1. CrNbO4 (space group Cmmm): r2SCAN+U+rVV10 V/N 11 Å3/atom
2. CrF5Ti (space group C2/c): DFT (r2SCAN) V/N 14 Å3/atom